Simulation summary

- HfO2 (Pca21), C on O's site next to Ta on Hf's site, charge 0, spin 1/2, on the O site with 3 Hf at a mean 2.10 Å, about C1 symmetry, nucleus: O with 3 Hf at 2.03 to 2.13 Å, 2.91 Å from the atom with the most spin: PBEsol on HSE06 geometries (remark: this charge is never the stable one; the electron may be partly the host's own) ¹⁷O Fermi contact term -7.83 MHz, A_dip(¹⁷O) (A∥ = A_iso + 2A_dip) -2.96 MHz, quadrupolar coupling constant χ of oxygen-17 1.55 MHz, Voronoi spin population of the atom 0.019 electrons